DFT results

Formula & Symmetry & Method & Result \\
\hline
La7RuPt4 & Cm & DFT (r2SCAN) & average partial charge on lanthanum by Bader partitioning 1.32 e; average partial charge on ruthenium by Bader partitioning -1.75 e; average partial charge on platinum by Bader partitioning -1.87 e \\
orthorhombic HfTiFe & Imma & DFT (r2SCAN) & average partial charge on hafnium by Bader partitioning 0.87 e; average partial charge on titanium by Bader partitioning 0.61 e; average partial charge on iron by Bader partitioning -1.48 e \\
trigonal BiPoCl & P3m1 & r2SCAN+rVV10 & average partial charge on bismuth by Bader partitioning 0.89 e; average partial charge on polonium by Bader partitioning -0.19 e; average partial charge on chlorine by Bader partitioning -0.70 e \\
monoclinic CaNiNpO6 & C2/c & r2SCAN+U & average partial charge on calcium by Bader partitioning 1.67 e; average partial charge on nickel by Bader partitioning 1.46 e; average partial charge on neptunium by Bader partitioning 2.93 e; average partial charge on oxygen by Bader partitioning -1.01 e \\
tetragonal Hf2NbMn & P4/mmm & DFT (r2SCAN) & average partial charge on hafnium by Bader partitioning 0.73 e; average partial charge on niobium by Bader partitioning -0.69 e; average partial charge on manganese by Bader partitioning -0.77 e \\
tetragonal RuZnGe4 & I4/mcm & DFT (r2SCAN) & average partial charge on ruthenium by Bader partitioning -0.55 e; average partial charge on zinc by Bader partitioning 0.42 e; average partial charge on germanium by Bader partitioning 0.03 e \\
Hf2TiNbN & P4/mmm & DFT (r2SCAN) & average partial charge on hafnium by Bader partitioning 1.01 e; average partial charge on titanium by Bader partitioning 1.04 e; average partial charge on niobium by Bader partitioning -1.05 e; average partial charge on nitrogen by Bader partitioning -2.02 e \\
rhombohedral GaAlO3 & R32 & DFT (r2SCAN) & average partial charge on gallium by Bader partitioning 2.01 e; average partial charge on aluminum by Bader partitioning 2.59 e; average partial charge on oxygen by Bader partitioning -1.53 e \\
orthorhombic Ba2GaTeSe5 & Cmc2_1 & r2SCAN+rVV10 & average partial charge on barium by Bader partitioning 1.46 e; average partial charge on gallium by Bader partitioning 1.01 e; average partial charge on tellurium by Bader partitioning 0.66 e; average partial charge on selenium by Bader partitioning -0.92 e \\
Sc2RuSnC & P4/mmm & DFT (r2SCAN) & average partial charge on scandium by Bader partitioning 1.57 e; average partial charge on ruthenium by Bader partitioning -0.36 e; average partial charge on tin by Bader partitioning -1.13 e; average partial charge on carbon by Bader partitioning -1.65 e \\
ScRh5Zn4 & P4/mmm & DFT (r2SCAN) & average partial charge on scandium by Bader partitioning 1.54 e; average partial charge on rhodium by Bader partitioning -0.66 e; average partial charge on zinc by Bader partitioning 0.44 e \\
PdAu2Al6 & Immm & DFT (r2SCAN) & average partial charge on palladium by Bader partitioning -3.65 e; average partial charge on gold by Bader partitioning -3.55 e; average partial charge on aluminum by Bader partitioning 1.79 e \\